Ba2ScGaS5 (Cmc21), at 600 K | r2SCAN+rVV10 | frequency below which heat is carried (50%) 42 cm-1 | frequency below which heat is carried (90%) 138 cm-1